DFT results

According to HSE06, a Zr atom (bonded to 7 O at 2.05 to 2.27 Å; 6.3 Å into the monoclinic ZrO2 from the interface) in a stack of interface model of monoclinic ZrO2(001) on a-SiO2 (remark: one small model of the interface) has an intrinsic-atomic-orbital (IAO) charge of Zr (ground state) of 1.60 e.

According to HSE06, a Zr atom (bonded to 6 O at 1.97 to 2.25 Å; 2.4 Å from the defect's centre; 1.1 Å into the orthorhombic Hf0.5Zr0.5O2 from the interface) at an O vacancy (charge +2; 0.3 Å into the orthorhombic Hf0.5Zr0.5O2 from the interface) in a stack of o-phase Hf0.5Zr0.5O2(100) on an amorphous SiO2 layer (remark: one small model of the interface; the alloy is an ordered stand-in; includes a wider rearrangement of the stack; atoms move off their sites; the defect has rebonded away from its first site) has an intrinsic-atomic-orbital (IAO) charge of Zr (ground state) of 1.67 e.